Crystal  Space group  Case  Functional  ⁹¹Zr nuclear quadrupole coupling constant (NQCC) [MHz]  EFG asymmetry parameter η  net unpaired spin inside the atomic Voronoi polyhedron [electrons]  PAW-sphere s spin population of the atom [electrons]  Integrated d spin density inside the atomic PAW sphere [electrons]
monoclinic ZrO2  P21/c  F on O's site next to interstitial F, charge +1, spin 1/2, on the O site with 3 Zr at a mean 2.09 Å, about C1 symmetry, nucleus: Zr with 6 O at 2.05 to 2.29 Å and 2 F at 2.25 to 2.30 Å, 2.29 Å from the atom with the most spin  HSE06  33.7  0.67  -0.008  -0.001  -0.006